freestanding (-111)-oriented monoclinic ZrO₂ (P21/c) thin film with a thickness of 6 cation layers, 2 H₂O adsorbed per face, 2 Gd for Zr and 1 O vacancy per 44 Å² cell, dopants in the second cation layer / r2SCAN+rVV10 (remark: this method missed its lab check) / segregation energy relative to the film center (negative if favorable): -0.244 eV per Gd